r2SCAN+rVV10 run on freestanding ZrO₂ membrane with (001) faces and 6 cation layers, derived from the polar oIII polymorph (Pca2_1), polar direction c, 1×2 lateral cell, positive face capped with 2 OH⁻ and negative face with 2 H⁺, 2 Y atoms on the Zr sublattice and 1 vacant O site per 53 Å² cell, dopants confined to the outermost cation layer of the positive-polarity face (remark: not checked against measurements; includes a lasting rearrangement of the host) finished: mean doping-induced bond-vector change in cation layer 1 from the positive polar face = 0.74 Å, mean doping-induced bond-vector change in cation layer 2 from the positive polar face = 0.27 Å, mean doping-induced bond-vector change in cation layer 3 from the positive polar face = 0.08 Å, mean doping-induced bond-vector change in cation layer 4 from the positive polar face = 0.03 Å, mean doping-induced bond-vector change in cation layer 5 from the positive polar face = 0.02 Å, mean doping-induced bond-vector change in cation layer 6 from the positive polar face = 0.01 Å